Relaxed structures from a DFT study of the recoil ejection of Cl from the surface of Si(110), with one H on each top Si atom, then modified (added HCl: 0.8 per nm²)

They can include metastable forms, forms that only their symmetry keeps from distorting, and reference structures, such as a clean host or a free molecule. Many lattices were held, and may come from another functional. Learned potentials proposed many of the starting structures, and made any amorphous part.

A slab (1 Cl, 25 H and 60 Si atoms), relaxed in r2SCAN with the first 24 atoms held:
86
Lattice="11.531 0 0 0 10.8715 0 0 0 25.4" pbc="T T F"
H 0 0.874 2
H 3.844 0.874 2
H 7.687 0.874 2
H 1.922 3.203 2
H 5.766 3.203 2
H 9.609 3.203 2
H 0 6.309 2
H 3.844 6.309 2
H 7.687 6.309 2
H 1.922 8.639 2
H 5.766 8.639 2
H 9.609 8.639 2
Si 0 0 3.214
Si 3.844 0 3.214
Si 7.687 0 3.214
Si 1.922 4.077 3.214
Si 5.766 4.077 3.214
Si 9.609 4.077 3.214
Si 0 5.436 3.214
Si 3.844 5.436 3.214
Si 7.687 5.436 3.214
Si 1.922 9.513 3.214
Si 5.766 9.513 3.214
Si 9.609 9.513 3.214
Si 0.005 1.358 5.125
Si 3.844 1.358 5.131
Si 7.684 1.358 5.125
Si 1.924 2.721 5.131
Si 5.765 2.721 5.13
Si 9.61 2.71 5.11
Si 0.003 6.795 5.136
Si 3.844 6.795 5.128
Si 7.685 6.796 5.136
Si 9.609 8.15 5.126
Si 1.926 8.154 5.129
Si 5.763 8.154 5.129
Si 1.923 4.088 7.046
Si 5.766 4.088 7.046
Si 9.61 4.086 7.002
Si 9.61 9.51 7.042
Si 0.008 10.857 7.034
Si 7.682 10.857 7.034
Si 3.844 0.004 7.056
Si 3.844 5.447 7.054
Si 7.691 5.442 7.065
Si 11.53 5.441 7.064
Si 1.93 9.502 7.055
Si 5.76 9.502 7.056
Si 0.015 1.355 8.935
Si 7.676 1.355 8.935
Si 9.611 2.672 8.856
Si 3.845 1.383 8.966
Si 1.915 2.733 8.963
Si 5.776 2.734 8.963
Si 3.845 6.786 8.99
Si 7.702 6.781 9.008
Si 11.52 6.781 9.008
Si 1.917 8.145 8.984
Si 5.773 8.145 8.984
Si 9.611 8.154 8.967
H 9.611 3.57 10.042
Si 9.611 9.58 10.836
Si 0.014 0.022 10.864
Si 3.845 0.016 10.87
Si 7.677 0.022 10.864
Si 1.889 4.071 10.892
Si 5.802 4.071 10.892
Si 3.846 5.385 10.883
Si 1.929 9.539 10.881
Si 5.762 9.54 10.881
Si 0.099 5.599 11.053
Si 7.592 5.599 11.053
H 0.628 6.627 11.997
H 7.063 6.627 11.997
H 3.845 0.88 12.088
H 7.708 0.9 12.071
H 11.514 0.9 12.071
H 1.918 3.175 12.086
H 5.773 3.175 12.086
Si 9.611 4.879 12.074
H 3.846 6.257 12.096
H 1.941 8.704 12.116
H 5.75 8.704 12.116
H 9.611 3.408 12.277
Cl 9.611 8.428 12.582
H 9.611 5.493 13.43
